Simulation summary

BaNi4InO7 (space group F-43m), spins tetrahedral by DFT-LDA -> highest spin moment of any atom 0.941 μB